Computed values

- N vacancy with added H near the interface of pseudomorphic Al0.25Ga0.75N on GaN(0001), distance from interface 1 1.6 Å, within GaN, (0001) Ga-face in contact with Al$_{0.25}$Ga$_{0.75}$N: HSE06 hybrid DFT (remark: one site in one model; the passivant doesn't stay bonded at the defect; not checked against measurements) binding energy (positive if bound) relative to interstitial H 5.3 Å into the GaN (Fermi level at the VBM of GaN) -0.14 eV, binding energy (positive if bound) relative to interstitial H 5.3 Å into the GaN (Fermi level at mid-gap of GaN) 0.76 eV